Computed values

1. Li6Ir2Zn in R-3m: DFT (r2SCAN) theoretical band gap 0.00 eV
2. MgBeTe2 in I-42d: evGW0 theoretical band gap 3.69 eV